Computed values

Compound; Space group; System; Functional; Remark; Result
cubic Nb3Mo; Fm-3m, #225; (110) face; r2SCAN; -; adsorption energy of whole H2O in r2SCAN -0.68 eV
triclinic La8Sc7CrO24; P-1, #2; -; HSE06; -; computed band gap 4.99 eV
tetragonal ordered Mg0.2Zn0.8S; I-4, #82; (120) face; r2SCAN; -; ionization potential 6.40 eV
monoclinic Sc5SnTe5; C2/m, #12; -; r²SCAN+rVV10; -; "shear modulus 37 GPa; Young's modulus 92 GPa"
monoclinic CsTe4; P2_1/c, #14; (001) face; band alignment in G0W0 (on r²SCAN's bands); about 0.4 eV less on a face of like energy; "ionisation energy by G0W0 4.38 eV; electron affinity by G0W0 3.35 eV"
MgMo3S4; P-1; -; derived from HSE06, and from the study of doping limits (r²SCAN+rVV10, against HSE06's band edges); -; span between the two doping limits 0.67 eV
monoclinic Ca2VO3; C2/m, #12; -; r²SCAN+U; -; "density 4.03 g/cm³; energy above competing phases 35 meV/atom"
tetragonal La2Rh2Cd; P4/mbm, #127; -; LDA; -; volume 21.7 Å³/atom
cubic ordered InAs0.875P0.125; F-43m, #216; -; r²SCANh; -; magnetic moment 0.00 μB/atom
orthorhombic YTi4N5; Immm, #71; (011) face; r2SCAN; -; surface energy 1.25 J/m2
orthorhombic ordered ZrGe0.5Si1.5; C222_1, #20; -; r2SCAN; -; magnetic moment 0.00 μB/atom
Fe5Pt3; Cmmm; -; r2SCAN; -; "shear modulus 52 GPa; Young's modulus 145 GPa"
β-tungsten monoboride; -; (111) face, slab: large; RPBE; -; adsorption energy of O by RPBE -0.595 eV
2H-vanadium disulfide; -; -; r²SCAN+rVV10; -; "largest atomic moment 0.92 μB; magnetisation 0.00 T; lead of parallel spins over the best other order -1 meV per magnetic atom"
tetragonal AgHg2AlS4; I-42m, #121; -; r2SCAN; -; magnetic moment 0.00 μB/atom
tetragonal ScMnPt2; P4/mmm, #123; neutral Mn monovacancy; r2SCAN; -; change of the net moment by a vacancy 4.56 μB
Hf2AlN MAX phase; P63/mmc; dilute Cl solute; LDA; -; "heat of solution of Cl on N's site 0.46 eV; heat of solution of Cl on N's site at saturation 3.04 eV; change of volume by one atom of Cl on N's site 8.6 Å³"
tetragonal Sr2CuN2; I4/mmm, #139; -; optB86b-vdW; -; "density 4.90 g/cm³; energy above competing phases 35 meV/atom; states at Fermi level 0.64 per eV per atom"
tetragonal ordered BeTe0.5Se0.5; I-42d, #122; -; r²SCAN+rVV10; -; volume 19.7 Å³/atom
Y27SiN26; Fm-3m; -; r²SCANh; the magnetic order is undecided; magnetic moment 0.01 μB/atom
orthorhombic mercury(II) hydroxide fluoride (Hg(OH)F); P2_12_12_1, #19; (010) face; r²SCAN+rVV10; -; "semilocal electron affinity 5.36 eV; semilocal ionisation energy 6.93 eV"
Ho2Te3; Fddd; (010) surface; r²SCAN+rVV10; -; surface energy 0.53 J/m2
monoclinic Ir3Zn8; C2/m, #12; -; r2SCAN; -; formation energy -0.23 eV/atom
tetragonal CrNiRh2; P4/mmm, #123; (111) face, nonmagnetic calculation; r2SCAN; -; work function 5.16 eV
cubic K3U4O12; Im-3m, #229; -; r²SCAN+rVV10; -; formation energy -3.22 eV/atom
monoclinic Ag2Au5; C2/c, #15; (31-2) face; r2SCAN; -; work function 4.93 eV
3R-tantalum diselenide; R3m, #160; -; r²SCAN+rVV10; -; "largest atomic moment 0.40 μB; magnetisation 0.00 T; lead of parallel spins over the best other order -29 meV per magnetic atom"
Sr7CuZr8(BO3)16; P1; -; PBEsol; -; "density 4.11 g/cm³; energy above competing phases 64 meV/atom"
monoclinic CoNbO4; C2/m, #12; (110) face; HSE06, as a correction to r²SCAN+rVV10; -; "ionisation energy by HSE06 7.84 eV; electron affinity by HSE06 4.48 eV"
hexagonal Zr4Ti3; P6_3/m, #176; (21-30) face; r2SCAN; -; surface energy 1.82 J/m2
orthorhombic NbRuB; Cmcm, #63; -; r2SCAN; -; volume 12.3 Å³/atom
monoclinic Sr8Ca15MgSb16; Cm, #8; -; HSEsol; -; "density 3.88 g/cm³; energy above competing phases 6 meV/atom"